First-principles data

| Formula | Space group | Case | Method | Remark | Result |
|---|---|---|---|---|---|
| InGaZnO₄ in the amorphous state | - | In atom (bonded to 5 O; 3.52 Å from the defect) at an O vacancy (charge 0; the missing O was bonded to 1 In and 3 Zn; nearest metals Zn at 1.7 Å, Zn at 1.9 Å, In at 2.0 Å, Zn at 2.5 Å and Ga at 3.5 Å) | r2SCAN | such values missed their lab check, which had only other elements; a learned potential made the glass; it may ionize in a larger cell | ¹¹⁵In nuclear quadrupole coupling constant (C_Q) 139 MHz; asymmetry parameter of the nuclear quadrupole interaction 0.68 |
| bare Ge(100), with buckled dimers (p(2×2)) | - | Si atom (in Cl3Si; bonded to 3 Cl, and to Ge of the surface) of reacted SiCl4 (split into Cl3Si (on Ge) and Cl (on Ge)), coverage 0.78 per nm² | HSE06 ΔSCF on r2SCAN+rVV10 geometries | not checked against measurements; other products may be lower | XPS chemical shift of Si 2p3/2 vs. Si bonded to 4 Cl in SiCl₄(g) -3.13 eV |
| the Σ5 (430)/(100)[001] asymmetric tilt grain boundary in bcc Mo | - | - | PBEsol | not checked against measurements | work of separation 4.84 J/m2 |
| *CH₃CH₂CH₂CH → *CH₃CH₂CH₂C + *H over Ru(0001) | - | - | RPBE//rev-vdW-DF2 | - | barrier height from the adsorbed reactant to the transition state 0.06 eV |
| CCHCHCC on Cu(111) | - | - | optB88-vdW//rev-vdW-DF2 | the same calculation in rev-vdW-DF2 missed its lab check | formation energy with CH₄(g) and H₂(g) as reference states 8.37 eV |
| HfCl₄ adsorbed on α-cristobalite SiO₂(101) with 4.9 NH₂ per nm² | - | coverage 0.61 per nm², intact | rev-vdW-DF2//r2SCAN+rVV10 | not checked against measurements; the surface is metastable, as it has a lower form | electronic adsorption energy ΔE_ads, exothermic negative -1.43 eV |
| one Pt atom on a free-standing pristine HfSe₂ monolayer with the octahedral 1T structure | - | - | rev-vdW-DF2 on r2SCAN+rVV10 geometries | not checked against measurements | ΔE‡ for passage through the sheet, relative to the landing site 1.31 eV |
| hydroxylated monoclinic-phase HfO₂ (1̄11), OH site density 2.3 per nm² terminal plus 2.3 per nm² bridging | - | reaction O-H* + MoF6 → O-MoF5* + HF (first ligand exchange), 1.31 nm² cell | transition-state theory on rev-vdW-DF2//r2SCAN+rVV10 | r2SCAN+rVV10 missed its lab check on barriers; other bonds change too | log10 of the rate constant in s⁻¹ from the adsorbed state at 100 °C 4.5; log10 of the rate constant in s⁻¹ from the adsorbed state at 200 °C 6.4; log10 of the rate constant in s⁻¹ from the adsorbed state at 300 °C 7.7; log10 of the rate constant in s⁻¹ from the adsorbed state at 400 °C 8.5 |
| GeAsSe | Pnna | Niᵢ defect | HSE06 | a lower state may be missing; less sure for a partly filled d or f shell; this method missed its lab check | (1+/0) CTL above the VBM 1.49 eV; (1+/0) CTL below the CBM 0.82 eV |
| amorphous Al2O3 with 7.2 OH per nm², carrying the product of Mo(C6H6)2 → Mo(C6H6)* + C6H6 | - | reaction Mo(C6H6)* + H2 → Mo(H2)* + C6H6 (with the co-reactant's H-H bond parted), 1.11 nm² cell | r2SCAN+rVV10 | not checked against measurements; its electronic state is in doubt; one patch of a glass that a learned potential made; the adsorbed product is no minimum; the precursor's own reaction is doubtful; the slab has a lower form | reaction energy before product desorption, relative to the separated reactants 0.30 eV; reaction energy for desorption of the gaseous product 0.74 eV |
| hydrogen-covered silicon (001) 2×1 surface | - | reaction Si3H8(g) + H* → SiH3* + Si2H6(g) (exchange with a surface group; the molecule's Si atom gives one of its own H atoms to the leaving group, and takes the surface's) at a surface Si atom, 2.36 nm² cell | transition-state theory on ωB97M-V//r2SCAN+rVV10 | not checked against measurements | base-10 logarithm of the per-site rate (s⁻¹, per free site) of barrier crossing from the gas at 1 Torr and 400 °C -9.1; base-10 logarithm of the per-site rate (s⁻¹, per free site) of barrier crossing from the gas at 1 Torr and 600 °C -6.7; base-10 logarithm of the per-site rate (s⁻¹, per free site) of barrier crossing from the gas at 1 Torr and 800 °C -5.2; base-10 logarithm of the per-site rate (s⁻¹, per free site) of barrier crossing from the gas at 1 Torr and 1000 °C -4.1; log10 of the rate constant in s⁻¹ from the adsorbed state at 400 °C -1.3; log10 of the rate constant in s⁻¹ from the adsorbed state at 600 °C 1.9 |
| CH₃CH₂NHCH₃(ads) → CH₃CHNHCH₃(ads) + H(ads) on NiSi(111) with mixed Ni/Si termination | - | - | harmonic transition-state theory on rev-vdW-DF2 | this method missed its lab check on barriers; a much lower path may exist; no saddle was found on the path | 200 °C forward rate constant, log10(k/s⁻¹) 2.6; 300 °C forward rate constant, log10(k/s⁻¹) 4.8; 400 °C forward rate constant, log10(k/s⁻¹) 6.3; log10 of the backward rate constant in site⁻¹ s⁻¹ at 300 °C and unit coverages 1.7; log10 of the reactive sticking coefficient at 300 °C -0.1 |
| clean tungsten (110) surface | - | reaction Hf(NMe2)4 → C8H23HfN4* + H* (by C-H scission; Hf(NMe2)4 = tetrakis(dimethylamido)hafnium) at a full inhibitor layer of HCOOH (bound by HCOOH → CHO2* + ½ H2; 7.4 per nm²), 1.48 nm² cell, gas at 10 Pa | transition-state theory on r2SCAN+rVV10 | not checked against measurements; the inhibitors move aside, over an unknown barrier; with estimated vibrations | Arrhenius activation energy of the reaction from the adsorbed state at 250 °C 1.25 eV; base-10 logarithm of the Arrhenius A factor for reaction from the adsorbed precursor state in s⁻¹ at 250 °C 13.1; decadic logarithm of the rate coefficient in s⁻¹ for reaction out of the adsorbed state at 250 °C 1.0; common logarithm of the rate coefficient for the reverse process (per second) at 250 °C 2.4; log10 of the reactive sticking probability at 250 °C -10.2 |
| a-Hf₀.₅Zr₀.₅O₂ on a-SiO₂ | - | O atom (bonded to 2 Zr at 1.97 to 2.13 Å and 1 Hf at 2.11 Å; 5.7 Å into the amorphous Hf0.5Zr0.5O2 from the interface) in a stack | PBEsol ΔSCF on HSE06 geometries | atoms' shifts narrowly missed their lab check; one small model of the interface | O 1s chemical shift from the average binding energy in the bulk-like region of the amorphous Hf₀.₅Zr₀.₅O₂ 0.32 eV; initial-state (IS) term of the O 1s core-level shift (CLS) with the mean line inside the amorphous Hf₀.₅Zr₀.₅O₂ taken as zero 0.24 eV; final-state (relaxation) component of the O 1s chemical shift referenced to the mean peak position inside the amorphous Hf₀.₅Zr₀.₅O₂ 0.08 eV |
| amorphous In-Zn-O with In:Zn = 1:2 | - | O atom (bonded to 1 In and 3 Zn at 1.95 to 2.27 Å) (the higher in coupling of 2 such), defect-free, quenched sample 2 | HSE06 on r2SCAN geometries | such values missed their lab check; a learned potential made the glass | NQCC C_Q for ¹⁷O -2.34 MHz |
| the gas-phase reaction Al(CH3CH(CH3)O)(CH3)2 + Si(OOH)(OSiH3)3 → Al(OOSi(OSiH3)3)(CH3)2 + CH3CH(CH3)OH | - | second reactant: a molecular model of a hydroperoxide; surface modeled: silica | ωB97X-D3(BJ) | the new group bends back onto the metal, which a surface may not allow | ΔS_rxn at 298 K and 1 bar -53.0 J/(mol K); zero-point energy correction to the reaction enthalpy 2.2 kJ mol⁻¹ |